Simulation summary

| Compound | Symmetry | System | Method | Remark | Result | measured |
|---|---|---|---|---|---|---|
| Zr4AgZn | P4/mmm | (101) surface, 9.4 Å film | PBEsol | - | γ_surf 1.9 J/m² | - |
| mullite-type Fe4Bi2O9 | - | S-for-O substitution (site 3 of 4), 1 in 18 | GW (G0W0@r²SCAN) | not the ground state | calculated largest spacing between adjacent energy levels near the Fermi level 2.377 eV; calculated HOMO-LUMO energy gap ΔE_HL 2.377 eV | undoped Fe4Bi2O9 (mullite-type, Pbam): optical gap 2.13 eV (powder, direct transition, calcined above 873 K, diffuse reflectance) |
| tetragonal SnCo2Mn2Ti2Ge | P-4m2 | - | HSE06 | - | TiMnCoGe–TiMnCoSn mixing energy (F-43m endmembers as reference) 21.04 meV per atom | - |
| rhombohedral NiCa4O6 | R-3c | - | PET-OMat-S+D3(BJ) (machine-learned potential) | - | elastic constant C44 68.80 GPa; VRH Poisson's ratio 0.258 | - |